Task: estimate the r2SCAN+rVV10 result for Be4CsSbAs2 [P4/mmm, tetragonal].
Answer: magnetization M 0.00 Bohr magnetons per atom

Task: estimate the r2SCAN+U result for RbFe2F6 [Imma].
Answer: magnetization M 0.00 Bohr magnetons per atom

Q: What does r²SCAN give for half-Heusler CoVGe?
A: The magnetization M is 0.00 Bohr magnetons per atom.

Task: estimate the HSEsol result for CdMg4S5 [I4/mmm, tetragonal].
Answer: magnetization M 0.00 Bohr magnetons per atom

Q: What does r²SCAN give for ZnMgTe2 [I-42d, tetragonal]?
A: The magnetization M is 0.00 Bohr magnetons per atom.

Q: What does GGA-PBE give for lithium tetraiodoindate (LiInI4) [R3, rhombohedral]?
A: The magnetization M is 0.00 Bohr magnetons per atom.

Q: What does r2SCAN+rVV10 give for MnPS4 [C2/m]?
A: The magnetization M is 0.67 Bohr magnetons per atom.

Task: estimate the r²SCAN result for LiIrO3 [C2/m].
Answer: magnetization M 0.00 Bohr magnetons per atom